First-principles data

Substitutional Ba on the Ca site in Sr₂CaTaO₆ (P2₁/c) (1 in every 4 substituted) was studied in r2SCAN+SOC, where its mean density of states in a window of roughly ±0.4 eV centred on EF equals 0.830 states/eV per atom.

A neutral Nb monovacancy (8-fold site) in Nb₂Te₃ (P2₁/m) (calculated in a cell of 30 atoms) was studied in HSE06, where its mean density of states in a window of roughly ±0.4 eV centred on EF equals 0.364 states/eV per atom.

Within SG4, Mg4ZrNb3N8 (R-3m) is found to have a mean density of states in a window of roughly ±0.4 eV centred on EF of 0.279 states/eV per atom.

Ti35Sn (P6/mmm) was studied in HSE06, where its mean density of states in a window of roughly ±0.4 eV centred on EF equals 0.625 states/eV per atom.